At the PBEsol level, Al3Cu2Hf2NiSc (Amm2) shows a bulk modulus B of 132 GPa.

At the PBEsol level, Au4In2Sb(11-20) surface (R-3m) (5.4-Å-thick slab) shows a surface energy of 0.65 J/m².

According to N12, La4Mn2Ni5PtSi8 (I-42m) (remark: doubtful: it includes the strain energy of another functional's geometry) has a formation energy per atom of -0.90 eV per atom.

According to r²SCAN, Au4BaMg2Zn (R-3m) has a formation energy per atom of -0.56 eV per atom.

As measured, GaN (zincblende, wurtzite) has a density of 6.1 g/cm³ (300 K). At the r²SCAN level, rocksalt GaN shows a lattice constant a of 4.225 angstrom, a ρ of 7.376 g/cm^3, a mean nearest-neighbour (NN) spacing of 2.112 angstrom and a minimum nearest-neighbour distance of 2.112 angstrom.

At the r²SCAN level, the point defect Hf_Ti (site 1 of 3) in C4Ta4Ti3V (P3m1) (sublattice concentration 1/12) shows a substitution energy E_sub of 0.13 eV.

According to SCAN, the point defect K_Sr in O4SrY2 (I41/amd) (sublattice concentration 1/4) has a net spin magnetic moment per cell of 1 Bohr magnetons and a largest local magnetic moment (spin contribution) of 0.168 Bohr magnetons.

At the HSE06 level, the point defect Sn_Ge^0 in ordered HfSn0.5Ge0.5O4 (Cmm2) (48-atom simulation cell) shows a mean radial displacement of the defect's first coordination shell (positive outward) of 0.121 angstrom and a maximum host-atom displacement of 0.133 angstrom.

At the LDA level, AsGe2Si13 (P1) (near configuration) shows a theoretical HOMO-LUMO energy gap ΔE_HL of 0.000 eV.

At the PBEsol level, As2LaU(110) surface (P4/mmm) (8.8-Å-thick slab) shows a density of electronic states g(E) within roughly 0.2 eV on either side of the Fermi level of 2.009 states/eV per atom, a spin polarization near E_F of 80.06 % and a largest local magnetic moment (spin contribution) of 2.176 Bohr magnetons.

At the LAK level, Bi substituting for Pt in L12 Pt3In (Pm-3m) (16.7% Bi) shows a density of electronic states g(E) within roughly 0.4 eV on either side of the Fermi level of 0.417 states/eV per atom.

According to HISS+SOC, the (010) surface of Pb4S3Se (P21/m) (10.5 Å film) has a CBM depth below vacuum of 3.95 eV.

At the PBEsol level, the point defect V_Sb^0 (site 3 of 3) in Ca2Ni3RhSb4 (P-4m2) (30-atom simulation cell) shows a density of electronic states g(E) within roughly 0.4 eV on either side of the Fermi level of 0.605 states/eV per atom.

At the r²SCAN level, the point defect Rh_Si in orthorhombic BeN2Si (sublattice concentration 1/8) shows a theoretical largest gap near E_F of 2.942 eV and a theoretical HOMO-LUMO energy gap ΔE_HL of 0.671 eV.

According to LDA, Sb substituting for Sn in Sn2Si3C2Ge3 (C2) (1 in 6) has a theoretical HOMO-LUMO energy gap ΔE_HL of 0.000 eV.

According to PET-MAD-S 1.6+D3(BJ) (machine-learned potential), the point defect S_Se^0 (site 3 of 4) in ordered In0.625Ga0.375Se0.5S0.5 (P1) (32 atoms per supercell, pure elements as reference) has a defect formation enthalpy ΔH_f of -0.26 eV.

At the PBEsol level, Fe3Pt4Ni2 (C2/m) shows a density of electronic states g(E) within roughly 0.4 eV on either side of the Fermi level of 0.976 states/eV per atom, a spin polarization near E_F of -27.97 % and a largest local magnetic moment (spin contribution) of 2.975 Bohr magnetons.

At the r²SCAN level, the point defect C_P (next to 3 Al and 1 In) in AlAs4In5P2 (P3m1) (sublattice concentration 1/8) shows a substitution energy E_sub of 3.63 eV.

At the HSE06 level, Ge substituting for Ga in ScIrGa (Pnma) (1 in 8) shows a substitution energy E_sub of -0.19 eV.

At the PBEsol level, the point defect V_Hf^0 in AgHfZn (P4/nmm) (24-atom simulation cell) shows a density of electronic states g(E) within roughly 0.4 eV on either side of the Fermi level of 0.535 states/eV per atom.

At the HSE06 level, NbRuTaW (F-43m) (remark: doubtful) shows a density of electronic states g(E) within roughly 0.2 eV on either side of the Fermi level of 0.225 states/eV per atom.

According to HSE06, the point defect Cd_Ni in Ba3Ni2O6 (I4/mmm) (sublattice concentration 1/8) has a density of electronic states g(E) within roughly 0.4 eV on either side of the Fermi level of 0.100 states/eV per atom, a spin polarization near E_F of 48.23 %, a net spin magnetic moment per cell of 10 Bohr magnetons and a largest local magnetic moment (spin contribution) of 1.978 Bohr magnetons.

According to r²SCAN, CaCo4Ge4La(101) surface (P4/mmm) (11.1-Å-thick slab) has a surface energy of 1.54 J/m².

At the SCAN+rVV10 level, InOTi3 (Cmcm) shows a density of electronic states g(E) within roughly 0.4 eV on either side of the Fermi level of 0.616 states/eV per atom.